## PmMg15Sn8 (F-43m)
r²SCAN results
ΔH_f: -0.27 eV/atom

## LiSc6Mg (P-6m2)
PBE results
atomic volume: 23.8 A^3/atom

## barium thorate (Imma)
HSE06 results
theoretical smallest direct band-gap energy E_g,dir: 5.12 eV
calculated density: 7.61 g cm⁻³
decomposition energy ΔE_d (compound minus competing phases): 17 meV per atom
experiment: BaThO3 (phase not stated): density = 7.66 g/cm³

## NaRu4P4 (P4/mmm)
r²SCAN+rVV10 results
atomic volume: 16.2 A^3/atom

## CsTlTe (F-43m)
PBE results
ΔH_f: -0.60 eV/atom

## ThMn4As4 (P2/m)
r²SCAN results
calculated density: 5.87 g cm⁻³
atomisation energy per atom: 4.02 eV/atom

## YTiO2N (P2_12_12_1)
HSE06+D3 results
total magnetic moment per atom: 0.00 μB/atom

## maricite NaNiPO4 (Pnma)
r²SCAN results
total magnetic moment per atom: 0.00 μB/atom

## EuZr2NbN4 (P6_3/mmc)
r²SCAN results
atomic volume: 12.5 A^3/atom

## CrSnSbO6 (P4_2nm)
r²SCAN+U results
total magnetic moment per atom: 0.00 μB/atom

## CsVF4 (P4/mmm)
r²SCAN+U results
calculated density: 4.23 g cm⁻³
decomposition energy ΔE_d (compound minus competing phases): 11 meV per atom

## CsPdF4 (P4/mbm), j: 0.35, double counting: following, kelvin: 600
PBEsol+DMFT at 600 K with J = 0.35 eV, paramagnetic results
DMFT gap in the paramagnetic phase: 0.0 eV
DMFT mass renormalization: 5.4
linear specific-heat coefficient γ (DMFT, per f.u.): 17.1 mJ/(mol K²)
largest long-lived local moment along one axis in paramagnetic DMFT: 0.7 μ_B
maximum instantaneous local moment along a single axis (DMFT): 1.12 μ_B

## Ba5(Se3)(HF2)2F6 (P1)
r²SCAN+rVV10 results
calculated density: 4.71 g cm⁻³
atomisation energy per atom: 4.76 eV/atom

## RbHgAuI6 (I-4m2)
HSEsol results
theoretical smallest direct band-gap energy E_g,dir: 1.53 eV
calculated density: 4.74 g cm⁻³
decomposition energy ΔE_d (compound minus competing phases): 81 meV per atom

## Cs2InGaSe4 (C2/m)
r²SCAN+rVV10 results
calculated density: 4.85 g cm⁻³
atomisation energy per atom: 3.38 eV/atom

## K2NaGaF6 (Fm-3m)
PBE results
ΔH_f: -2.81 eV/atom

## CeCoIn5 (P4/mmm)
r²SCAN results
total magnetic moment per atom: 0.00 μB/atom

## Tm3NiGe4 (R3)
PBE results
remark: 4f moments left out
total magnetic moment per atom: 0.00 μB/atom

## K2CuBr2Cl2 (I4/mmm)
r²SCAN+rVV10 results
calculated density: 3.33 g cm⁻³
decomposition energy ΔE_d (compound minus competing phases): 0 meV per atom
atomisation energy per atom: 3.15 eV/atom
total density of states (TDOS) at E_F: 0.17 per eV per atom

## ZrSnSe2S (Pnma)
HSE06+D3 results
theoretical smallest direct band-gap energy E_g,dir: 1.19 eV
calculated density: 5.39 g cm⁻³
decomposition energy ΔE_d (compound minus competing phases): 43 meV per atom

## Sr2Bi2Ni3O12 (P312)
r²SCAN results
ΔH_f: -1.45 eV/atom

## BaBe2Si2O7 (C2)
r²SCAN results
calculated density: 3.98 g cm⁻³
decomposition energy ΔE_d (compound minus competing phases): 6 meV per atom
atomisation energy per atom: 6.39 eV/atom
experiment: BaBe2Si2O7 (barylite, Pna21): density = 4.046 g/cm³

## Ac2PtSi (Fm-3m)
r²SCAN results
ΔH_f: -0.77 eV/atom

## SrLaCuCoO5 (P4mm)
r²SCAN results
atomic volume: 12.9 A^3/atom